DFT results

| Formula | Symmetry | System | Functional | Remark | Result |
|---|---|---|---|---|---|
| Al6As5Sb | #115 | substitutional P impurity at the As site (site 3 of 3), on 1 of 20 sublattice sites | HSE06 | - | calculated widest gap near the Fermi level 1.695 eV; calculated gap between filled and empty levels 1.695 eV |
| Co3Pt5 | P4/mmm | (110) surface, 5.7 Å film | HSEsol | doubtful: the cells may be in different spin or electronic states, so their differences needn't come from the stated change | net magnetic moment 1.1 μB per atom |